Computed values

Compound & Symmetry & Case & Theory & Result \\
\hline
MgGa$_{3}$ & I4/mmm, #139 & - & LDA & density of states within about 0.2 eV of the Fermi level 0.342 states/eV per atom; mean Fermi velocity 12.86 10⁵ m/s \\
Pt$_{3}$Ga & Pm-3m, #221 & cell parameters taken from Pt$_{3}$Pb & HSE06 & density of states within about 0.2 eV of the Fermi level 0.686 states/eV per atom; mean Fermi velocity 3.731 10⁵ m/s \\
Ru$_{3}$Al$_{5}$ & I4mm, #107 & - & LAK & density of states within about 0.2 eV of the Fermi level 0.319 states/eV per atom \\
LaAu2Ga2 & I4/mmm & - & HSE06 & density of states within about 0.2 eV of the Fermi level 0.438 states/eV per atom \\
DyTi$_{2}$Co$_{2}$ & I4/mmm, #139 & - & PBEsol+U+SOC & density of states within about 0.2 eV of the Fermi level 0.850 states/eV per atom; largest spin moment on one atom 4.935 μB; largest orbital moment on one atom, in size 2.836 μB \\
TaMoN$_{2}$ & Pmn2$_{1}$, #31 & - & HSE06 & density of states within about 0.2 eV of the Fermi level 0.328 states/eV per atom \\
CuNb$_{2}$Sb$_{3}$ & P-4m2, #115 & uniaxially strained by +1.5% along [001], zero transverse strain & PBEsol & density of states within about 0.2 eV of the Fermi level 0.615 states/eV per atom; energy relative to the unstrained cell 3.240 meV/atom; uniaxial stress, positive in tension 3.457 GPa \\
BaSrSi$_{4}$ & Immm, #71 & - & HISS & density of states within about 0.2 eV of the Fermi level 0.419 states/eV per atom \\
HfCuSn & P63mc & +2% uniaxial strain along [1-100] & LDA & density of states within about 0.2 eV of the Fermi level 0.389 states/eV per atom \\
VAl2 & P6/mmm & - & LDA & density of states within about 0.2 eV of the Fermi level 0.960 states/eV per atom; mean Fermi velocity 2.366 10⁵ m/s \\
IrCu$_{2}$ & Immm, #71 & - & LDA & density of states within about 0.2 eV of the Fermi level 0.670 states/eV per atom; mean Fermi velocity 4.748 10⁵ m/s \\
TaNbMoPd & F-43m, #216 & - & HSE06 & density of states within about 0.2 eV of the Fermi level 0.893 states/eV per atom; mean Fermi velocity 4.020 10⁵ m/s \\